RPBE on rescaled r2SCAN geometries gives the B-N interstitial pair in hexagonal elemental ruthenium (P6_3/mmc) (96-site cell, pair separation 2.70 Å, 2 common host neighbours, B with 6 and N with 6 Ru neighbours) (remark: not checked against measurements; may not be converged with the cell's size) a binding energy (positive if they attract) of -0.252 eV.